HSEsol run on TaNbO5 (space group Imma) finished: calculated band gap = 3.07 eV